First-principles data

optB88-vdW//rev-vdW-DF2 run on reaction Rh(cod)(Cp)* + O* → Rh(cyclo[CH2CH2CHCHCH2CHCHCH])(Cp)* + OH* on Rh(111) precovered with 5.1 O per nm², 1.57 nm² cell, cod: 1,5-cyclooctadiene (remark: the same calculation in rev-vdW-DF2 missed its lab check on clean surfaces' barriers) finished: Ea relative to separately adsorbed reactants = 1.28 eV
optB88-vdW//rev-vdW-DF2 run on the reaction cyclo[CCCH2CH2CHCHCH2CH]* + O* → cyclo[CCCH2CH2CCHCH2CH]* + OH* on Ru(0001) (remark: the same calculation in rev-vdW-DF2 missed its lab check) finished: Ea relative to separately adsorbed reactants = 1.46 eV
rev-vdW-DF2 run on reaction Ir(MeCp)(chd)* + H* → Ir(chd)* + MeCpH* on Ir(111), MeCpH: 1-methylcyclopentadiene, chd: 1,3-cyclohexadiene (remark: this method missed its lab check; only an estimate, as no saddle converged) finished: Ea relative to separately adsorbed reactants = 0.98 eV
rev-vdW-DF2 run on step in which adsorbed CHCHCHCHCHO and adsorbed O react to give adsorbed CHCCHCHCHO and adsorbed OH on Mo(110) (remark: this method missed its lab check) finished: Ea relative to separately adsorbed reactants = 1.65 eV